{"formula": "Zr₂CN", "sg": "R3m", "xc": "PBE", "near-Fermi-level density of states (DOS, window half-width ≈ 0.2 eV) [states/eV per atom]": 0.396, "average Fermi velocity [10⁵ m/s]": 4.452}
{"formula": "D022 VAl₃", "case": "external pressure of 3 GPa", "xc": "PBE", "average Fermi velocity [10⁵ m/s]": 2.172}
{"formula": "SiGe", "sg": "P-3m1", "xc": "LDA", "cell volume per atom [Å^3/atom]": 20.8}
{"formula": "rock-salt LiCl", "sg": "Fm-3m", "xc": "PBE", "effective mass of electrons [mₑ]": 0.47}